DFT results

1. trigonal In3GaSe4 in P3m1, #156: PBE+D3(BJ) elastic tensor component C13 11.37 GPa, elastic tensor component C33 37.65 GPa, elastic tensor component C44 8.53 GPa
2. stannite Cu2ZnGeS4: DFT (PBEsol) elastic tensor component C13 71.09 GPa, elastic tensor component C33 115.6 GPa, elastic tensor component C44 50.30 GPa
3. WC-type HfN: WC elastic tensor component C13 93.73 GPa, elastic tensor component C33 676.0 GPa, elastic tensor component C44 96.29 GPa
4. In2GaAlO6 in R3: DFT (PBEsol) elastic tensor component C13 99.25 GPa, elastic tensor component C33 244.0 GPa, elastic tensor component C44 77.16 GPa, ν (Hill average) 0.291, longitudinal wave velocity of the polycrystalline aggregate 6.683 km s⁻¹, transverse wave speed c_T in a polycrystalline solid 3.628 km s⁻¹
5. tetragonal Pb2HfTiO6 in P4mm, #99: DFT (PBE) elastic tensor component C13 75.80 GPa, elastic tensor component C44 31.31 GPa, transverse wave speed c_T in a polycrystalline solid 2.236 km s⁻¹, Debye temperature from elastic wave velocities 309.6 K
6. tetragonal Pb5STe4 in I4/mmm, #139: DFT (PBE) elastic tensor component C13 7.38 GPa, elastic tensor component C33 103.0 GPa, elastic tensor component C44 13.07 GPa, ν (Hill average) 0.252, longitudinal wave velocity of the polycrystalline aggregate 3.019 km s⁻¹, transverse wave speed c_T in a polycrystalline solid 1.739 km s⁻¹
7. tetragonal Li2NiH4 in I4/mmm, #139, on the lattice of Li2PdH4: DFT (PBE) elastic tensor component C13 -5.69 GPa, elastic tensor component C33 55.22 GPa, elastic tensor component C44 3.18 GPa, ν (Hill average) 0.235
8. trigonal Mg3S2Te in P3m1, #156: DFT (r2SCAN) elastic tensor component C13 31.28 GPa, elastic tensor component C33 88.67 GPa, elastic tensor component C44 14.39 GPa, ν (Hill average) 0.338, longitudinal wave velocity of the polycrystalline aggregate 5.112 km s⁻¹, transverse wave speed c_T in a polycrystalline solid 2.532 km s⁻¹
9. tetragonal Al3AsSb2 in I-4m2, #119: DFT (PBEsol) elastic tensor component C13 44.39 GPa, elastic tensor component C33 86.29 GPa, elastic tensor component C44 39.67 GPa
10. tetragonal ScY2AlN4 in P-42m, #111: DFT (PBEsol) elastic tensor component C13 128.1 GPa, elastic tensor component C33 142.3 GPa, elastic tensor component C44 52.34 GPa
11. rhombohedral PbHgTe2 in R-3m, #166: DFT (LDA) elastic tensor component C13 52.17 GPa, elastic tensor component C33 80.53 GPa, elastic tensor component C44 27.99 GPa, ν (Hill average) 0.354, longitudinal wave velocity of the polycrystalline aggregate 3.083 km s⁻¹, transverse wave speed c_T in a polycrystalline solid 1.467 km s⁻¹
12. tetragonal ZrTaC2 in P4/mmm, #123: DFT (r2SCAN) elastic tensor component C13 123.0 GPa, elastic tensor component C33 609.9 GPa, elastic tensor component C44 190.0 GPa, ν (Hill average) 0.207, longitudinal wave velocity of the polycrystalline aggregate 7.366 km s⁻¹, transverse wave speed c_T in a polycrystalline solid 4.477 km s⁻¹
13. SnSi11 in R3: DFT (r2SCAN) elastic tensor component C13 33.24 GPa, elastic tensor component C33 210.3 GPa, elastic tensor component C44 49.33 GPa
14. Li2VNbO6 in P4/m: DFT (PBEsol) elastic tensor component C13 66.72 GPa, elastic tensor component C33 455.4 GPa, elastic tensor component C44 77.78 GPa, ν (Hill average) 0.226, longitudinal wave velocity of the polycrystalline aggregate 8.601 km s⁻¹, transverse wave speed c_T in a polycrystalline solid 5.118 km s⁻¹
15. trigonal In8Se5S3 in P3m1, #156: PBE+D3(BJ) elastic tensor component C13 13.63 GPa, elastic tensor component C33 34.62 GPa, elastic tensor component C44 10.58 GPa
16. LiBi in P4/mmm: vdW-DF elastic tensor component C13 19.95 GPa, elastic tensor component C33 36.41 GPa, elastic tensor component C44 6.24 GPa, ν (Hill average) 0.354, longitudinal wave velocity of the polycrystalline aggregate 2.508 km s⁻¹, transverse wave speed c_T in a polycrystalline solid 1.193 km s⁻¹